Calculated properties

Q: What does DFT (PBEsol) give for Pt5 on θ-TaN(0001) terminated by a full NH layer in place of the next N (unreacted on the surface) (remark: the same calculation in r2SCAN+rVV10 missed its lab check; a lower flat form between the capping groups may have been missed; a larger cell may hold a lower, longer shape; rests on an intact structure that is metastable against reacting with the surface; an idealized termination)?
A: The heaped or upright form energy, taken relative to the flat-lying form is -1.76 eV.